TiW<sub>2</sub>TaCo<sub>8</sub> (#156) was studied in EAM (force field), where its lowest zone-center optical phonon frequency (negative if imaginary) equals 57.77 cm-1. MnFe8Pd2Ni (Pmm2) (+1.2% uniaxial strain along [001]) was studied in r2SCAN, where its DOS within ~0.4 eV of E<sub>F</sub> equals 0.742 states/eV per atom, its spin polarisation in the vicinity of the Fermi level equals -58.42 % and its largest atomic spin magnetic moment equals 3.203 Bohr magnetons.